Computed values

Calculations on orthorhombic Ba$_{3}$O$_{2}$(O$_{2}$) (Cmcm) with DFT (r2SCAN) yield a magnetic moment of 0.00 μB per atom.